Simulation summary

PBE+D3(BJ) run on WMoS3Se in P3m1 finished: calculated max. energy gap near EF = 0.729 eV, calculated HOMO-LUMO gap = 0.729 eV
DFT-PBEsol run on SrTiO3 in P4/mbm finished: elastic stiffness c44 = 114.0 GPa, isotropic Poisson ratio (VRH) = 0.238, longitudinal wave speed cL in a polycrystal = 8.142 km s⁻¹, speed of sound (shear waves, polycrystal) = 4.771 km s⁻¹, Debye temperature ΘD from the average sound velocity = 691.2 K [expt.: SrTiO3 (Pm-3m): Poisson's ratio = 0.23, Debye temperature = 490 K; SrTiO3 (perovskite, Pm-3m): longitudinal speed of sound = 8.029 km/s (298 K, Hill average of single-crystal elastic constants, ultrasonic pulse); SrTiO3 (perovskite, cubic, Pm-3m): transverse speed of sound = 4.778 km/s (298 K, Hill average of single-crystal constants, ultrasonic pulse)]
DFT-r2SCAN run on W3Mo in Cmmm, No. 65, (0 1 0) face, 9.0 Å slab finished: γ_surf = 3.40 J/m²
DFT-HSE06 run on GaAl2As3 in Imm2, No. 44, (1 0 0) face, 6.0 Å slab finished: EA = 4.84 eV